When a vanadium dopant on a lead site in CaPbF6 (calcium hexafluoroplumbate(IV)) (space group #225) (1 of 4 replaced) is calculated with WC, the net spin moment of the cell is 0.917 μB and the largest spin moment on one atom is 0.852 μB.
We ran r2SCAN on neutral antisite gallium on the tellurium sublattice (site 6 of 6) in a sheet of InGa2Te3 (36-atom host supercell) (remark: doubtful) and found that its net spin moment of the cell is 1 μB.
We ran PBEsol on Sr substituting for Pb (6-fold site) in Pb3O4 (space group P42/mbc) (1 in 12) (remark: doubtful: the moment doesn't fit the electron count, so bands are partly filled on this k-mesh) and found that its net spin moment of the cell is 0.723 μB and its largest spin moment on one atom is 0.057 μB.
When a chromium dopant on a tin site in NaCl-type tin monotelluride (1 of 16 replaced) is calculated with PBEsol+U, the net spin moment of the cell is 4.003 μB and the largest spin moment on one atom is 4.201 μB.
When Mo substituting for In in zinc-blende InP (space group F-43m) (1 in 16) is calculated with HSE06 (remark: doubtful: a missing or small moment may come from starting with too little spin, or none), the net spin moment of the cell is 1 μB and the largest spin moment on one atom is 0.799 μB.
When a hafnium dopant on a calcium site in CaV2O5 (space group #11) (1 of 4 replaced) is calculated with PBEsol (remark: doubtful: it relaxed to a cell whose proportions differ from the given one's by over 8%), the net spin moment of the cell is 0.213 μB and the largest spin moment on one atom is 1.059 μB.
When a neutral antimony vacancy (site 2 of 2) in Al4PAsSb2 (space group #82) (40-atom host supercell) is calculated with PBEsol, the net spin moment of the cell is 1 μB and the largest spin moment on one atom is 0.057 μB.
We ran r2SCAN on a calcium dopant on a lanthanum site (8-fold site) in La2SiO5 (lanthanum monosilicate) (space group #14) (1 of 8 replaced) and found that its net spin moment of the cell is 1 μB and its largest spin moment on one atom is 0.376 μB.
We ran TM on a molybdenum dopant on an aluminum site in Rh2O3(II)-type aluminium oxide (dopant: Mo, 12.5%) and found that its net spin moment of the cell is 3 μB.
When a neutral hafnium vacancy (4-fold site) in ScHf2NbO8 (space group #82) (24-atom host supercell) is calculated with r2SCAN, the net spin moment of the cell is 4 μB and the largest spin moment on one atom is 0.793 μB.
We ran r²SCAN+D3(BJ)-ATM on a selenium dopant on a fluorine site in SrCuSF (space group #129) (1 of 8 replaced) (remark: doubtful) and found that its net spin moment of the cell is 0.926 μB and its largest spin moment on one atom is 0.109 μB.
We ran HSE06 on a gadolinium dopant on a lanthanum site in delafossite LaCuO2 (space group #166) (1 of 13 replaced) and found that its net spin moment of the cell is 7 μB and its largest spin moment on one atom is 6.839 μB.